[HSE06 + SOC] Pb6S5 (C2/m): undoped conductivity over relaxation time (300 K) = 30 ×10¹⁸ per Ω m s, undoped conductivity over relaxation time (600 K) = 38 ×10¹⁸ per Ω m s, undoped conductivity over relaxation time (900 K) = 48 ×10¹⁸ per Ω m s
[HSE06 + SOC] Bi3AsSe3 (P21/m): undoped conductivity over relaxation time (300 K) = 0.52 ×10¹⁸ per Ω m s, undoped conductivity over relaxation time (600 K) = 2.8 ×10¹⁸ per Ω m s, undoped conductivity over relaxation time (900 K) = 6.8 ×10¹⁸ per Ω m s
[HSE06 + SOC] AgSn2As3 (Cc): undoped conductivity over relaxation time (300 K) = 0.58 ×10¹⁸ per Ω m s, undoped conductivity over relaxation time (600 K) = 2.1 ×10¹⁸ per Ω m s, undoped conductivity over relaxation time (900 K) = 4.3 ×10¹⁸ per Ω m s
[r2SCAN + SOC] orthorhombic SiAs2 (Pbam) (remark: The undoped crystal's own electrons and holes change the coefficient by 10 μV/K or more up to 10¹⁸ per cm³ at 900 K, and the second set's often at heavier doping and lower temperature too. Those values hang on the gap, and on giving electrons and holes the same relaxation time. r2SCAN usually makes a gap too narrow. HSE06 gives these bands a gap of 1.50 eV): undoped conductivity over relaxation time (a, 600 K) = 5.5e-05 ×10¹⁸ per Ω m s, undoped conductivity over relaxation time (a, 900 K) = 0.0045 ×10¹⁸ per Ω m s, undoped conductivity over relaxation time (b, 600 K) = 2.9e-05 ×10¹⁸ per Ω m s, undoped conductivity over relaxation time (b, 900 K) = 0.0027 ×10¹⁸ per Ω m s, undoped conductivity over relaxation time (c, 600 K) = 0.00011 ×10¹⁸ per Ω m s, undoped conductivity over relaxation time (c, 900 K) = 0.0098 ×10¹⁸ per Ω m s
[r2SCAN + SOC] CuBe2GaTe4 (I-42m) (remark: The undoped crystal's own electrons and holes change the coefficient by 10 μV/K or more up to 10¹⁸ per cm³ at 900 K, and the second set's often at heavier doping and lower temperature too. Those values hang on the gap, and on giving electrons and holes the same relaxation time. r2SCAN usually makes a gap too narrow. HSE06 gives these bands a gap of 1.37 eV): undoped conductivity over relaxation time (600 K) = 0.00051 ×10¹⁸ per Ω m s, undoped conductivity over relaxation time (900 K) = 0.017 ×10¹⁸ per Ω m s
[HSE06 + SOC] BaNiO3-type barium titanium selenide: undoped conductivity over relaxation time (300 K) = 3.4 ×10¹⁸ per Ω m s, undoped conductivity over relaxation time (600 K) = 9.6 ×10¹⁸ per Ω m s, undoped conductivity over relaxation time (900 K) = 17 ×10¹⁸ per Ω m s
[HSE06 + SOC] TeS2 (C2): undoped conductivity over relaxation time (900 K) = 0.00018 ×10¹⁸ per Ω m s
[r2SCAN + SOC] InSbS (Cm) (remark: The undoped crystal's own electrons and holes change the coefficient by 10 μV/K or more up to 10¹⁸ per cm³ at 900 K, and the second set's often at heavier doping and lower temperature too. Those values hang on the gap, and on giving electrons and holes the same relaxation time. r2SCAN usually makes a gap too narrow. HSE06 gives these bands a gap of 1.22 eV): undoped conductivity over relaxation time (600 K) = 0.00067 ×10¹⁸ per Ω m s, undoped conductivity over relaxation time (900 K) = 0.025 ×10¹⁸ per Ω m s